Calculated properties

| crystal | system | functional | remark | result |
|---|---|---|---|---|
| amorphous In-Ga-Zn-O (In:Ga:Zn = 1:3:2) | O atom (bonded to 1 In, 1 Ga and 2 Zn at 1.82 to 2.32 Å), quenched, defect-free, sample ID 4 | r2SCAN with semicore states | such values missed their lab check; a learned potential made the glass; the sign means little, as η is near 1 | quadrupole coupling C_Q of ¹⁷O 3.09 MHz |
| gas-phase reaction AlHBr2 → AlBr + HBr | - | r2SCAN+rVV10//PBE0-D3(BJ) | the same calculation in ωB97M-V missed its lab check | reaction enthalpy at 298 K 231.1 kJ/mol |